Computed values

compound  symmetry  theory  bulk modulus K [GPa]
Mo-Pt-Ni compound MoPt6Ni5  #71  PBEsol  260
Sr2Ca3Bi2O2  P-4m2  SevenNet-0 (machine-learned potential)  44
LaRuNAs  #129  PBEsol  155
Ta-W compound Ta10W  #12  EAM (force field)  201
Ir-Ni compound IrNi2  #139  HSE06  265
BaGa4O7 (barium gallium oxide)  #176  MACE-MPA-0 (machine-learned potential)  126
Y-Ru-Ni compound Y4Ru3Ni  #139  PET-OMat-S (machine-learned potential)  102
Rb2LiCrI6 (rubidium lithium chromium iodide)  #164  PET-OMat-S (machine-learned potential)  8
Ca3Ir2Ge4  C2/m  PBEsol  78
HfZrSbAs  #164  PBEsol  120
Ba-Sr-Ca-Sn compound Ba3SrCa4Sn4  #6  PET-MAD-S 1.6 (machine-learned potential)  30
CsRbAg6TeS3  Cm  MACE-MPA-0 (machine-learned potential)  13
MgCd3Se3Te  #156  PBEsol  47
CaNi2P4 (calcium nickel phosphide)  #70  PBEsol  118
Te2As2Se  #166  PET-MAD-S 1.6+D3(BJ) (machine-learned potential)  31
Mg-Zr-Ni compound MgZrNi2  #38  SevenNet-0 (machine-learned potential)  117
HfZrTiPtS8  #10  MACE-MPA-0+D3(BJ) (machine-learned potential)  38
Sr2MgS2I2  I4/mmm  MACE-MPA-0 (machine-learned potential)  36
Li4CuNBr2  #71  PET-OMAD-S (machine-learned potential)  38
Ti-Nb-Ga compound TiNb3Ga2  #65  PET-OMAD-S (machine-learned potential)  142
CsRb3Ni2Bi4  Amm2  PET-OMat-S+D3(BJ) (machine-learned potential)  17
Mo-Fe-Co compound MoFe3Co  #1  PBEsol  229
Au3TaSe4 (gold tantalum selenide)  #215  r2SCAN  33
Ta-Zn compound TaZn3  #194  PET-MAD-S 1.6 (machine-learned potential)  133